First-principles data

r2SCAN meta-GGA predicts that Ca2Ni3RhGa4 (space group P-4m2, no. 115) has a reflectance (450 nm) of 55 %, a reflectance (550 nm) of 64 %, a reflectance (633 nm) of 67 % and a reflectance (650 nm) of 67 %.
r2SCAN meta-GGA predicts that Sr2MgPt2Sn3 (space group Cm, no. 8) has a reflectance (450 nm) of 47 %, a reflectance (550 nm) of 48 %, a reflectance (633 nm) of 49 % and a reflectance (650 nm) of 49 %.
r2SCAN meta-GGA predicts that CaCo2Ga (space group R-3m) has a reflectance (450 nm) of 46 %, a reflectance (550 nm) of 49 %, a reflectance (633 nm) of 50 % and a reflectance (650 nm) of 53 %.
r2SCAN meta-GGA predicts that TbAg2Si2 (space group I4/mmm, no. 139) has a reflectance (450 nm) of 45 %, a reflectance (550 nm) of 45 %, a reflectance (633 nm) of 50 % and a reflectance (650 nm) of 51 %.
r2SCAN meta-GGA gives Sr4AuN (space group I41/a) a reflectance (450 nm) of 32 %, a reflectance (550 nm) of 33 %, a reflectance (633 nm) of 42 % and a reflectance (650 nm) of 43 %.
r2SCAN meta-GGA predicts that Ta2Ga2Al (space group C2/c, no. 15) has a reflectance (450 nm) of 45 %, a reflectance (550 nm) of 50 %, a reflectance (633 nm) of 50 % and a reflectance (650 nm) of 50 %.
r2SCAN meta-GGA gives NbPt3Al2 (space group P4/mmm, no. 123) a reflectance (450 nm) of 48 %, a reflectance (550 nm) of 51 %, a reflectance (633 nm) of 52 % and a reflectance (650 nm) of 53 %.
r2SCAN meta-GGA gives AgGa2Al2 (space group R-3m, no. 166) a reflectance (450 nm) of 90 %, a reflectance (550 nm) of 90 %, a reflectance (633 nm) of 90 % and a reflectance (650 nm) of 90 %.